First-principles data

Q: What does r2SCAN meta-GGA give for Tl2CaS2 (P-3m1)?
A: The low-frequency dielectric constant is 14.0.

Q: What does r²SCAN+rVV10 give for ordered K0.5Li1.5Se (C2/m)?
A: The low-frequency dielectric constant is 10.4.

Task: estimate the r2SCAN meta-GGA result for La3CuSnSe7 (P63).
Answer: low-frequency dielectric constant 17.3

Task: estimate the HSE06 hybrid DFT result for K2O2 (Cmce).
Answer: low-frequency dielectric constant 5.9

Q: What does r²SCAN+rVV10 give for CsI2O5F (Cm)?
A: The low-frequency dielectric constant is 7.2.

Task: estimate the r²SCAN+rVV10 result for SrPbI4 (Pmc21).
Answer: low-frequency dielectric constant 14.9

Q: What does r²SCAN+rVV10 give for K5AuP2 (P63/mmc)?
A: The low-frequency dielectric constant is 11.4.

Q: What does r²SCAN+rVV10 give for NaBe4P3 (P-3m1)?
A: The low-frequency dielectric constant is 14.4.

Q: What does r2SCAN meta-GGA give for K2UO4 (I4/mmm)?
A: The low-frequency dielectric constant is 11.9.

Q: What does r2SCAN meta-GGA give for zincblende LiF?
A: The low-frequency dielectric constant is 4.1.
As measured, LiF (cubic, Fm-3m) has a static permittivity of 9.

Q: What does r2SCAN meta-GGA give for ordered Cs0.25Rb0.25Na0.5O (P-3m1)?
A: The low-frequency dielectric constant is 8.0.

Task: estimate the r²SCAN+rVV10 result for Na2Ge3P3 (C2/m).
Answer: low-frequency dielectric constant 12.0

Q: What does r2SCAN meta-GGA give for monoclinic SrNb2O6?
A: The low-frequency dielectric constant is 32.0.
Experimentally, SrNb2O6 (P21/c) has a static permittivity of 20.1 (ceramic, at microwave frequency).

Q: What does r²SCAN+rVV10 give for SbSeBr (Pnma)?
A: The low-frequency dielectric constant is 66.0.

Q: What does r2SCAN meta-GGA give for Ta2O5 (I-4)?
A: The low-frequency dielectric constant is 33.7.
In the lab, Ta2O5 (phase not stated) shows a static permittivity of 25 (bulk material).

Task: estimate the HSE06 hybrid DFT result for cubic perovskite BaZrO3.
Answer: low-frequency dielectric constant 55.1
As measured, it has a static permittivity of 40 (perovskite, ceramic).

Q: What does HSE06 hybrid DFT give for LiSc(CN2)2 (C2/m)?
A: The low-frequency dielectric constant is 13.7.

Q: What does r2SCAN meta-GGA give for Lu2ZrO5 (I-4m2)?
A: The low-frequency dielectric constant is 53.6.

Q: What does r²SCAN+rVV10 give for MoP2H (R-3m)?
A: The low-frequency dielectric constant is 17.6.

Q: What does r2SCAN meta-GGA give for NaAsTe2 (R-3m)?
A: The low-frequency dielectric constant is 112.3.

Q: What does r2SCAN meta-GGA give for CsTaO3 (R3m)?
A: The low-frequency dielectric constant is 13.9.

Q: What does r²SCAN+rVV10 give for BiOI (I4/mmm)?
A: The low-frequency dielectric constant is 46.5.

Q: What does r2SCAN meta-GGA give for Sc5Al3O12 (Ia-3d)?
A: The low-frequency dielectric constant is 38.6.

Q: What does r2SCAN meta-GGA give for VO2F (Cc)?
A: The low-frequency dielectric constant is 23.6.